Crystal & Space group & Case & Method & Remark & Result \\
\hline
Co$_{5}$Cu$_{3}$ & P$\bar{6}$m2, hexagonal & (0001) biaxial strain, ε$_{∥}$ = +2.4%, ε$_{⊥}$ = 0 & AM05 & - & magnetic moment per atom 1.1 μ_B/atom \\
AuCoO$_{3}$ & Cmcm, orthorhombic & - & PBE+U & - & cell length a 3.429 Å; lattice parameter b 5.727 Å; c-axis lattice parameter 12.24 Å \\
SnCdSSe & Pm, monoclinic & (001)-plane biaxial strain: +3% & rev-vdW-DF2 & - & distance from sulfur to the furthest atom in its first coordination sphere 3.274 Å; (001) out-of-plane strain -1.541 % \\
VMo3Te2S6 & Pm & +0.8% uniaxial strain along [100] & r²SCAN & - & electronic density of states near the Fermi level (within about 0.4 eV) 0.348 states/eV per atom \\
Ta$_{2}$NiP$_{2}$ & P6$_{3}$/mmc, hexagonal & - & GGA-PBE & - & volume 15 Å^3/atom \\
Na$_{2}$LiAsO$_{4}$ & P$\bar{6}$m2, hexagonal & - & SevenNet-l3i5 (machine-learned potential) & without LO-TO splitting & highest optical phonon frequency at Γ 884 cm⁻¹ \\
InCl3 & - & sheet & GGA-PBEsol & doubtful & m$_{h}$* (harmonic average over directions) 1.446 m_e \\
zinc blende GaBi & - & - & MACE-MPA-0 (machine-learned potential) & without LO-TO splitting & highest optical phonon frequency at Γ 171 cm⁻¹ \\